Computed values

crystal; space group; system; functional; result
SrFeCoGe₂(001) surface; No. 119; a half-occupied layer of Sr termination above Ge; r2SCAN; "sphere-integrated magnetic moment of the topmost iron atoms 2.62 μ_B; sphere-integrated magnetic moment of the topmost cobalt atoms 1.54 μ_B"
La₃FeInS₇; No. 173; -; r2SCAN; magnetic moment 0.0 μB per atom
alpha-Cu₃V₂O₈(001) surface; No. 2; O termination above O and Cu, from the bulk band edges; r2SCAN; conduction band minimum below the vacuum level 5.6 eV
Ge₄Se₃S; No. 2; V_S; DD-RSH-CAM; "E(+2/0) - E_VBM 0.52 eV; E_CBM - E(+2/0) 0.93 eV; E(0/−1) - E_VBM 0.91 eV; E_CBM - E(0/−1) 0.54 eV; E(−1/−2) - E_VBM 0.98 eV; E_CBM - E(−1/−2) 0.47 eV"